{"compound": "Σ29 (520)[001] symmetric tilt grain boundary in fcc Rh", "method": "PBEsol + Landauer transport", "remark": "the same calculation in r2SCAN missed its lab check", "RA [fΩ m²]": 0.484, "average probability of electron reflection [%]": 53.1, "area-normalised Landauer conductance, G/A [×10¹⁵ S/m²]": 1.098}
{"compound": "perovskite CaGeO3", "system": "stress-free, space group Pnma, pseudocubic axes a ≤ b ≤ c", "method": "DFT (PBEsol)", "a-axis lattice constant [Å]": 3.725, "length of lattice vector b [Å]": 3.734, "c-axis lattice constant [Å]": 3.734, "V/f.u. [Å3]": 51.94}
{"compound": "amorphous mixed oxide of indium, gallium and zinc in the atomic proportions 3:2:1", "system": "O atom (bonded to 3 In and 1 Zn; 3.00 Å from the defect) at an O vacancy holding one H (charge +1; as H on metal; the missing O was bonded to 2 In and 2 Ga; nearest metals In at 2.0 Å, Ga at 2.3 Å, In at 2.3 Å, Ga at 2.4 Å and In at 2.9 Å)", "method": "r2SCAN meta-GGA", "remark": "not checked against measurements; a learned potential made the glass; without the cell's charged background, about 0.2 eV higher per unit of positive charge; with the core hole its sign may differ", "O 1s XPS binding energy shift (initial-state approximation) referenced to the mean of all O sites in the defect-free film [eV]": 0.16, "O 1s BE shift (initial state only, same atom, defective minus pristine) [eV]": 0.01}
{"compound": "the gas-phase dissociative electron attachment e⁻ + n-C3F7OCF=CF2 → CF3CF2CFOCFCF2⁻ + F", "system": "parent molecule: perfluoro(propyl vinyl ether)", "method": "r2SCAN-D4//ωB97X-D3(BJ)", "remark": "not checked against measurements", "thermochemical threshold Eth(0 K) [eV]": 2.84}
{"compound": "an isolated pair of neutral Ag and Re atoms", "system": "lowest electronic state found, positive if the Re end is positive", "method": "scalar-relativistic r2SCAN", "dipole at 0.4 Å internuclear separation [D]": -1.43, "dipole at 0.45 Å internuclear separation [D]": 1.33, "dipole at 0.5 Å internuclear separation [D]": 1.37, "dipole at 0.6 Å internuclear separation [D]": -0.36, "dipole at 0.7 Å internuclear separation [D]": 2.50, "dipole at 0.8 Å internuclear separation [D]": 2.51}
{"compound": "cyclopentadienyl overlayer on Mo3Si(110) (Si-terminated)", "system": "1.35 nm² cell", "method": "rev-vdW-DF2", "remark": "not checked against measurements", "average formation energy per adsorbed species at 5.2 per square nanometre, relative to CH4 and H2 in the gas phase [eV]": 5.91, "average formation energy per adsorbed species at 5.9 per square nanometre, relative to CH4 and H2 in the gas phase [eV]": 6.11}
{"compound": "low-density a-InGaZnO4 (ρ = 4.75 g/cm³)", "system": "O atom (neighbours Zn at 1.90 Å (which has 4 O), Zn at 1.93 Å (4 O), In at 2.08 Å (4 O)), defect-free, quenched sample 3, 1 eV broadening, energy scale calibrated to ZnO's measured peak", "method": "r2SCAN with a full core hole", "remark": "not checked against measurements; a learned potential made the glass", "O K-edge XANES peak height (absolute cross section, peak 1 of 3) [Mb]": 0.97, "σ_abs at O K-edge peak 2 of 3 [Mb]": 0.43, "σ_peak (O K-edge XAS, peak 3 of 3) [Mb]": 0.54}
{"compound": "CH3C(a) → CH2C(a) + H(a) on the W(110) facet", "method": "rev-vdW-DF2", "remark": "this method missed its lab check", "activation barrier relative to the adsorbed reactant [eV]": 0.58}
{"compound": "amorphous SiO2 with 4.1×10¹⁴ OH/cm²", "system": "reaction [C4H7O2]* + HfCp(NMe2)3 → NMe2* + [C4H7O2]Hf(C5H5)(NMe2)2 (HfCp(NMe2)3 = (cyclopentadienyl)tris(dimethylamido)hafnium) at a full inhibitor layer of butanoic acid (bound by nPrCOOH + OH* → C4H7O2* + H2O; 3.4 per nm²), 1.45 nm² cell", "method": "ωB97M-V//r2SCAN+rVV10", "remark": "not checked against measurements; one patch of a glass that a learned potential made; the slab has a lower form", "E(adsorbed products) − E(separated reactants) [eV]": -1.46, "ΔE, separated reactants → separated products [eV]": -0.43}
{"compound": "the gas-phase dissociative electron attachment e⁻ + Ni(NMe2)2 → Ni(NMe2) + NMe2⁻", "method": "ωB97M-V//ωB97X-D3(BJ)", "remark": "not checked against measurements; a ground state's spin is unsure", "thermochemical threshold Eth(0 K) [eV]": 2.33}
{"compound": "the aqueous conversion of [VCl5(H2O)] (octahedral, singlet) to [VCl5] (trigonal bipyramidal, singlet)", "system": "balanced by liquid water", "method": "r2SCAN-D4/SMD//B3LYP-D4 with no outer waters", "remark": "not checked against measurements", "standard Gibbs energy change (ΔG°, 25 °C) [kJ mol⁻¹]": 21.7}
{"compound": "AlN(0001) with NH2 on three of every four top Al atoms and NH3 on the fourth, with adsorbed SiHCl3", "system": "coverage 1.00 per nm², intact", "method": "HSE06-D3//r2SCAN+rVV10", "remark": "not checked against measurements; the slab has an unscreened polarization field", "adsorption energy, defined as E(adsorbate/surface) − E(surface) − E(free adsorbate) [eV]": -0.45}
{"compound": "[Cd(C2H3O2)(H2O)5]⁺ dissolved in water", "system": "octahedral, singlet, ligand bound by 1 carboxyl O; ligand, in any protonation state: acetate", "method": "B3LYP-D4/C-PCM with 12 explicit outer waters", "Cd–O(ligand carboxyl) bond distance (mean) [Å]": 2.317, "Cd–water bond distance (avg.) [Å]": 2.356, "number of solute–outer water hydrogen bonds with the solute as donor": 9, "no. of H-bonds accepted from outer H₂O": 5}
{"compound": "the reactant complex of the gas-phase abstraction Ir(EtCp)(chd) + H → Ir(cyclo[C(CH2CH2)CHCHCHCH])(chd) + H2", "system": "doublet; chd: 1,3-cyclohexadiene", "method": "ωB97X-D3(BJ)", "r(C–H) of the scissile bond [Å]": 1.10, "C-H Mayer bond order (bond broken by the reaction)": 0.97, "H–H distance (bond formed in the reaction) [Å]": 6.64, "Mayer bond index for the H-H bond formed by the reaction": 0.00}
{"compound": "periclase (magnesia)", "system": "Pd at an interstitial site", "method": "DD-RSH-CAM", "remark": "a lower state may be missing; less sure for a partly filled d or f shell; a charge may not be stable; the host's gap may be too wide; this method missed its lab check", "trap level Et − Ev (0/-1) [eV]": 8.45, "trap depth Ec − Et (0/-1) [eV]": 0.08}
{"compound": "amorphous In-Ga oxide (In:Ga = 1:2)", "system": "O atom (neighbours Ga at 1.82 Å (which has 4 O), In at 2.11 Å (6 O), In at 2.14 Å (6 O); 3.88 Å from the defect) at an O vacancy (charge 0; the missing O was bonded to 1 In and 2 Ga; nearest metals Ga at 1.6 Å, Ga at 1.8 Å, In at 2.2 Å, Ga at 3.2 Å and Ga at 3.5 Å)", "method": "r2SCAN meta-GGA", "remark": "not checked against measurements; a learned potential made the glass; with the core hole its sign may differ", "O 1s XPS binding energy shift (initial-state approximation) referenced to the mean of all O sites in the defect-free film [eV]": -0.23, "O 1s BE shift (initial state only, same atom, defective minus pristine) [eV]": -0.64}